DFT results

crystal  system  functional  remark  bulk ⟨Δz⟩ (mean out-of-plane polar cation–anion offset) [Å]
a shorted capacitor of polar (Pca21) Hf0.5Zr0.5O2 (001) between Ta-ended TaN(111) electrodes  8 cation planes thick, ordered alloy, rock-salt TaN strained to fit the film, abrupt single-domain model, polarization counted from cubic fluorite, with 1/2 O added for each outermost cation at its top interface, polarized toward the top interface  r2SCAN+rVV10  not checked against measurements  0.29
short-circuited TiB2(0001)/Ga0.67Sc0.33N(0001)/TiB2(0001) capacitor with a wurtzite film and B-terminated electrodes  8 cation planes thick, ordered alloy with zigzag chains of the rarer cation, AlB2-type TiB2 strained to fit the film, single domain  r2SCAN+rVV10  not checked against measurements  0.58